DFT results

Q: What does r²SCAN+rVV10 give for NbN (100) [Fm-3m] grown on LiF (100) [Fm-3m] (remark: this method failed a lab check: work of separation)?
A: The work of separation is 0.445 J/m².

Task: estimate the r²SCAN+rVV10 result for YOF (0001) [R-3m] grown on GaN (111)A [F-43m].
Answer: work of separation 1.14 J/m², shortest distance across 1.92 Å and interface dipole -1.67 eV